crystal	case	method	remark	result
amorphous InGaZnO4	Zn atom (neighbours O at 1.97, 1.99 and 2.00 Å; H at 1.63 Å; nearest metal Zn at 2.71 Å; 1.63 Å from the defect) at an O vacancy holding two H (charge +1; as two H on metals; the missing O was bonded to 1 Ga and 3 Zn; nearest metals Zn at 1.8 Å, Zn at 1.9 Å, Zn at 2.6 Å, Ga at 3.1 Å and In at 3.4 Å)	HSE06 on r2SCAN geometries	a learned potential made the glass; the structure isn't a minimum in HSE06; this form is never the stable one in HSE06	l = 0 component of the spin population in the atom's PAW augmentation sphere 0.009 electrons; atomic p spin population (PAW sphere) 0.013 electrons; spin-up minus spin-down d occupation in the atom's PAW sphere 0.004 electrons
amorphous ternary oxide containing indium and gallium in a mole ratio of 1 to 5	Ga atom (neighbours O at 1.85, 1.88 and 1.91 Å; H at 1.57 Å; nearest metal In at 3.18 Å; 1.56 Å from the defect) at an O vacancy holding one H (charge 0; as H on metal; the missing O was bonded to 1 In and 2 Ga; nearest metals Ga at 1.9 Å, In at 2.1 Å, Ga at 2.1 Å, Ga at 3.1 Å and Ga at 3.6 Å)	r2SCAN meta-GGA	a learned potential made the glass; this form is never the stable one in HSE06	l = 0 component of the spin population in the atom's PAW augmentation sphere 0.012 electrons; atomic p spin population (PAW sphere) 0.020 electrons; spin-up minus spin-down d occupation in the atom's PAW sphere 0.002 electrons
a-In–Ga–Zn–O with cation ratio In:Ga:Zn = 2:1:2	Zn atom (neighbours O at 1.90, 1.97 and 2.02 Å; nearest metal Zn at 2.73 Å; 1.57 Å from the defect) with the most spin in its sphere at an O vacancy (charge +1; the missing O was bonded to 1 In and 3 Zn; nearest metals Zn at 1.6 Å, Zn at 1.9 Å, In at 2.5 Å, Zn at 3.2 Å and Zn at 3.5 Å)	r2SCAN meta-GGA	a learned potential made the glass; this form is never the stable one in HSE06	l = 0 component of the spin population in the atom's PAW augmentation sphere 0.069 electrons; atomic p spin population (PAW sphere) 0.066 electrons; spin-up minus spin-down d occupation in the atom's PAW sphere -0.001 electrons
amorphous ternary oxide containing indium and gallium in a mole ratio of 1 to 2	In atom (neighbours O at 2.13, 2.17, 2.18, 2.26, 2.26 and 2.38 Å; nearest metal Ga at 3.31 Å; 4.84 Å from the defect) at an O vacancy holding one H (charge 0; as H on metal; the missing O was bonded to 1 In and 2 Ga; nearest metals Ga at 1.6 Å, Ga at 1.7 Å, In at 2.9 Å, Ga at 3.1 Å and Ga at 3.2 Å)	LAK on r2SCAN geometries	a learned potential made the glass; this form is never the stable one in HSE06	l = 0 component of the spin population in the atom's PAW augmentation sphere 0.003 electrons; atomic p spin population (PAW sphere) 0.003 electrons; spin-up minus spin-down d occupation in the atom's PAW sphere 0.001 electrons
amorphous ternary oxide containing gallium and zinc in a mole ratio of 1 to 1	O atom (neighbours Ga at 1.92 Å (which has 3 O), Ga at 1.97 Å (5 O), Zn at 2.01 Å (4 O), Zn at 2.08 Å (5 O); 3.18 Å from the defect) at an O vacancy (charge +1; the missing O was bonded to 1 Ga and 3 Zn; nearest metals Ga at 1.9 Å, Zn at 2.5 Å, Zn at 2.6 Å, Zn at 2.7 Å and Ga at 3.6 Å)	LAK on r2SCAN geometries	a learned potential made the glass; this form is never the stable one in HSE06	l = 0 component of the spin population in the atom's PAW augmentation sphere 0.007 electrons; atomic p spin population (PAW sphere) 0.055 electrons
a-In–Ga–Zn–O with cation ratio In:Ga:Zn = 5:1:6	In atom (neighbours O at 2.13, 2.14, 2.23, 2.23, 2.25 and 2.43 Å; nearest metal Zn at 3.29 Å; 3.11 Å from the defect) at interstitial H (charge 0; as H on metal; nearest metals Ga at 1.8 Å, Zn at 2.6 Å, Zn at 2.7 Å, Ga at 2.7 Å and In at 3.1 Å)	LAK on r2SCAN geometries	a learned potential made the glass; this form is never the stable one in HSE06	l = 0 component of the spin population in the atom's PAW augmentation sphere -0.002 electrons; atomic p spin population (PAW sphere) -0.003 electrons; spin-up minus spin-down d occupation in the atom's PAW sphere 0.000 electrons
a-In–Ga–Zn–O with cation ratio In:Ga:Zn = 1:1:2	In atom (neighbours O at 2.13, 2.14, 2.16, 2.19, 2.25 and 2.39 Å; nearest metal In at 2.98 Å; 5.56 Å from the defect) at an O vacancy holding one H (charge 0; as H on metal; the missing O was bonded to 1 In and 2 Zn; nearest metals Zn at 1.8 Å, Zn at 2.2 Å, Zn at 2.8 Å, In at 3.0 Å and Zn at 3.3 Å)	LAK on r2SCAN geometries	a learned potential made the glass; it may ionize in a larger cell; this form is never the stable one in HSE06	l = 0 component of the spin population in the atom's PAW augmentation sphere 0.006 electrons; atomic p spin population (PAW sphere) 0.002 electrons; spin-up minus spin-down d occupation in the atom's PAW sphere 0.001 electrons
a-In–Ga–Zn–O with cation ratio In:Ga:Zn = 1:2:1	In atom (neighbours O at 2.08, 2.12, 2.12, 2.18 and 2.23 Å; nearest metal Ga at 2.92 Å; 4.0 Å from the defect) at an O vacancy (charge +1; the missing O was bonded to 1 In, 1 Ga and 1 Zn; nearest metals In at 1.9 Å, Zn at 2.0 Å, Ga at 2.6 Å, Ga at 3.7 Å and Ga at 3.9 Å)	LAK on r2SCAN geometries	a learned potential made the glass; this form is never the stable one in HSE06	l = 0 component of the spin population in the atom's PAW augmentation sphere 0.001 electrons; atomic p spin population (PAW sphere) 0.000 electrons; spin-up minus spin-down d occupation in the atom's PAW sphere 0.000 electrons
amorphous ternary oxide containing indium and gallium in a mole ratio of 2 to 1	In atom (neighbours O at 2.03, 2.11, 2.11, 2.21 and 2.23 Å; nearest metal Ga at 2.97 Å; 4.57 Å from the defect) at an O vacancy (charge +1; the missing O was bonded to 2 In and 2 Ga; nearest metals In at 1.8 Å, Ga at 2.0 Å, In at 2.3 Å, Ga at 2.8 Å and Ga at 3.4 Å)	HSE06 on r2SCAN geometries	a learned potential made the glass; it may ionize in a larger cell; this form is never the stable one in HSE06	l = 0 component of the spin population in the atom's PAW augmentation sphere 0.005 electrons; atomic p spin population (PAW sphere) 0.002 electrons; spin-up minus spin-down d occupation in the atom's PAW sphere 0.000 electrons
a-In–Ga–Zn–O with cation ratio In:Ga:Zn = 3:1:1	In atom (neighbours O at 2.10, 2.18, 2.18, 2.22, 2.25 and 2.34 Å; nearest metal Zn at 2.98 Å; 3.66 Å from the defect) at interstitial H (charge 0; as H on metal; nearest metals Zn at 1.7 Å, In at 1.9 Å, In at 3.4 Å, In at 3.5 Å and Zn at 3.6 Å)	LAK on r2SCAN geometries	a learned potential made the glass; the structure isn't a minimum in HSE06; this form is never the stable one in HSE06	l = 0 component of the spin population in the atom's PAW augmentation sphere -0.002 electrons; atomic p spin population (PAW sphere) -0.002 electrons; spin-up minus spin-down d occupation in the atom's PAW sphere 0.001 electrons
a-In–Ga–Zn–O with cation ratio In:Ga:Zn = 1:3:2	Ga atom (neighbours O at 1.80, 1.87 and 1.90 Å; H at 1.64 Å; nearest metal Ga at 2.98 Å; 1.64 Å from the defect) at an O vacancy holding one H (charge 0; as H on metal; the missing O was bonded to 3 Ga; nearest metals Ga at 1.8 Å, Ga at 1.8 Å, Ga at 2.0 Å, Ga at 3.5 Å and Zn at 3.5 Å)	r2SCAN meta-GGA	a learned potential made the glass; it may ionize in a larger cell; this form is never the stable one in HSE06	l = 0 component of the spin population in the atom's PAW augmentation sphere 0.043 electrons; atomic p spin population (PAW sphere) 0.053 electrons; spin-up minus spin-down d occupation in the atom's PAW sphere 0.008 electrons
am-Ga2O3	Ga atom (neighbours O at 1.81, 1.86, 1.87 and 1.89 Å; nearest metal Ga at 2.93 Å; 4.45 Å from the defect) at an O vacancy (charge +1; the missing O was bonded to 3 Ga; nearest metals Ga at 1.7 Å, Ga at 1.7 Å, Ga at 2.5 Å, Ga at 3.1 Å and Ga at 3.1 Å)	HSE06 on r2SCAN geometries	a learned potential made the glass; this form is never the stable one in HSE06	l = 0 component of the spin population in the atom's PAW augmentation sphere 0.002 electrons; atomic p spin population (PAW sphere) 0.002 electrons; spin-up minus spin-down d occupation in the atom's PAW sphere 0.000 electrons
a-In–Ga–Zn–O with cation ratio In:Ga:Zn = 1:3:6	Zn atom (neighbours O at 1.88, 1.92, 2.00 and 2.00 Å; nearest metal Ga at 2.81 Å; 4.59 Å from the defect) at an O vacancy (charge +1; the missing O was bonded to 2 Ga and 1 Zn; nearest metals Ga at 1.6 Å, Ga at 1.8 Å, Zn at 2.5 Å, Ga at 3.4 Å and Zn at 3.5 Å)	HSE06 on r2SCAN geometries	a learned potential made the glass; this form is never the stable one in HSE06	l = 0 component of the spin population in the atom's PAW augmentation sphere 0.001 electrons; atomic p spin population (PAW sphere) 0.002 electrons; spin-up minus spin-down d occupation in the atom's PAW sphere 0.002 electrons
a-In–Ga–Zn–O with cation ratio In:Ga:Zn = 2:2:1	H atom (neighbours In at 2.27 Å (which has 4 O), In at 2.35 Å (6 O); nearest O at 2.10 and 2.27 Å) with the most spin in its sphere at interstitial H (charge 0; as H on metal; nearest metals In at 2.3 Å, Ga at 2.3 Å, In at 2.4 Å, Ga at 2.4 Å and Ga at 2.9 Å)	LAK on r2SCAN geometries	a learned potential made the glass; this form is never the stable one in HSE06	l = 0 component of the spin population in the atom's PAW augmentation sphere 0.308 electrons
amorphous ternary oxide containing indium and gallium in a mole ratio of 1 to 1	Ga atom (neighbours O at 1.86, 1.89 and 1.91 Å; nearest metal Ga at 3.13 Å; 1.99 Å from the defect) with the most spin in its sphere at an O vacancy (charge +1; the missing O was bonded to 3 Ga; nearest metals Ga at 2.0 Å, Ga at 2.0 Å, Ga at 2.4 Å, In at 3.4 Å and Ga at 3.7 Å)	r2SCAN meta-GGA	a learned potential made the glass; it may ionize in a larger cell; this form is never the stable one in HSE06	l = 0 component of the spin population in the atom's PAW augmentation sphere 0.174 electrons; atomic p spin population (PAW sphere) 0.117 electrons; spin-up minus spin-down d occupation in the atom's PAW sphere -0.001 electrons
amorphous ternary oxide containing gallium and zinc in a mole ratio of 2 to 1	Zn atom (neighbours O at 1.92, 1.92 and 2.00 Å; nearest metal Ga at 2.62 Å; 4.79 Å from the defect) at an O vacancy holding one H (charge 0; as H on metal; the missing O was bonded to 2 Ga and 1 Zn; nearest metals Zn at 1.8 Å, Ga at 1.8 Å, Ga at 2.4 Å, Ga at 3.0 Å and Ga at 3.3 Å)	HSE06 on r2SCAN geometries	a learned potential made the glass; this form is never the stable one in HSE06	l = 0 component of the spin population in the atom's PAW augmentation sphere 0.031 electrons; atomic p spin population (PAW sphere) 0.043 electrons; spin-up minus spin-down d occupation in the atom's PAW sphere 0.022 electrons
a-In–Ga–Zn–O with cation ratio In:Ga:Zn = 2:3:1	In atom (neighbours O at 2.02, 2.06, 2.07 and 2.09 Å; nearest metal In at 3.19 Å; 2.45 Å from the defect) at an O vacancy (charge +1; the missing O was bonded to 2 In and 2 Ga; nearest metals Ga at 1.8 Å, Ga at 2.1 Å, In at 2.2 Å, In at 2.5 Å and Zn at 3.3 Å)	r2SCAN meta-GGA	a learned potential made the glass; this form is never the stable one in HSE06	l = 0 component of the spin population in the atom's PAW augmentation sphere 0.006 electrons; atomic p spin population (PAW sphere) 0.008 electrons; spin-up minus spin-down d occupation in the atom's PAW sphere 0.004 electrons
amorphous In-Ga-Zn oxide (In:Ga:Zn = 1:4:1)	O atom (neighbours Ga at 1.83 Å (which has 4 O), Ga at 1.86 Å (4 O); H at 2.22 Å; 2.22 Å from the defect) at interstitial H (charge 0; as H on metal; nearest metals Zn at 1.7 Å, Ga at 2.1 Å, Ga at 2.6 Å, Ga at 2.7 Å and Ga at 3.1 Å)	LAK on r2SCAN geometries	a learned potential made the glass; this form is never the stable one in HSE06	l = 0 component of the spin population in the atom's PAW augmentation sphere 0.004 electrons; atomic p spin population (PAW sphere) 0.082 electrons
a-In–Ga–Zn–O with cation ratio In:Ga:Zn = 1:1:4	Zn atom (neighbours O at 1.95, 1.96 and 1.97 Å; nearest metal Zn at 2.84 Å; 2.08 Å from the defect) with the most spin in its sphere at an O vacancy (charge +1; the missing O was bonded to 4 Zn; nearest metals Zn at 1.9 Å, Zn at 2.1 Å, Zn at 2.3 Å, Zn at 3.1 Å and In at 3.5 Å)	r2SCAN meta-GGA	a learned potential made the glass; this form is never the stable one in HSE06	l = 0 component of the spin population in the atom's PAW augmentation sphere 0.052 electrons; atomic p spin population (PAW sphere) 0.051 electrons; spin-up minus spin-down d occupation in the atom's PAW sphere 0.001 electrons
amorphous ternary oxide containing gallium and zinc in a mole ratio of 1 to 2	Zn atom (neighbours O at 1.90, 1.93, 2.05 and 2.24 Å; nearest metal Ga at 3.17 Å; 2.8 Å from the defect) at interstitial H (charge 0; as H on metal; nearest metals Zn at 1.9 Å, Zn at 1.9 Å, Zn at 2.8 Å, Ga at 2.9 Å and Ga at 3.4 Å)	r2SCAN meta-GGA	a learned potential made the glass; the structure isn't a minimum in HSE06; this form is never the stable one in HSE06	l = 0 component of the spin population in the atom's PAW augmentation sphere -0.001 electrons; atomic p spin population (PAW sphere) -0.001 electrons; spin-up minus spin-down d occupation in the atom's PAW sphere 0.000 electrons
amorphous In-Ga-Zn oxide (In:Ga:Zn = 2:1:1)	In atom (neighbours O at 2.03, 2.12, 2.15, 2.16 and 2.47 Å; nearest metal Ga at 3.10 Å; 2.49 Å from the defect) at an O vacancy (charge +1; the missing O was bonded to 3 In and 1 Zn; nearest metals In at 1.4 Å, In at 2.5 Å, In at 2.6 Å, Zn at 2.6 Å and Zn at 3.6 Å)	HSE06 on r2SCAN geometries	a learned potential made the glass; it may ionize in a larger cell; this form is never the stable one in HSE06	l = 0 component of the spin population in the atom's PAW augmentation sphere 0.017 electrons; atomic p spin population (PAW sphere) 0.005 electrons; spin-up minus spin-down d occupation in the atom's PAW sphere 0.002 electrons
amorphous ternary oxide containing gallium and zinc in a mole ratio of 1 to 5	Zn atom (neighbours O at 1.99, 2.04, 2.09, 2.11 and 2.15 Å; nearest metal Zn at 3.01 Å; 3.95 Å from the defect) at interstitial H (charge 0; as H on metal; nearest metals Zn at 1.8 Å, Zn at 1.8 Å, Zn at 2.6 Å, Zn at 2.7 Å and Zn at 3.1 Å)	LAK on r2SCAN geometries	a learned potential made the glass; the structure isn't a minimum in HSE06; this form is never the stable one in HSE06	l = 0 component of the spin population in the atom's PAW augmentation sphere -0.003 electrons; atomic p spin population (PAW sphere) -0.001 electrons; spin-up minus spin-down d occupation in the atom's PAW sphere 0.014 electrons
amorphous In-Zn oxide (In:Zn = 5:1)	O atom (neighbours In at 2.07 Å (which has 3 O), In at 2.16 Å (6 O), In at 2.28 Å (6 O), In at 2.36 Å (6 O); 3.08 Å from the defect) at an O vacancy (charge +1; the missing O was bonded to 3 In; nearest metals In at 1.8 Å, In at 2.0 Å, In at 2.2 Å, In at 3.6 Å and In at 3.6 Å)	r2SCAN meta-GGA	a learned potential made the glass; this form is never the stable one in HSE06	l = 0 component of the spin population in the atom's PAW augmentation sphere 0.003 electrons; atomic p spin population (PAW sphere) 0.062 electrons